DFT results

Crystal & Symmetry & Method & Cell volume per atom [Å³ per atom] \\
\hline
HfSi$_3$C$_2$Ge$_2$ & P3m1 & rVV10 & 15.6 \\
Y$_2$MnSbO$_7$ & Imma & PBE+U & 12.5 \\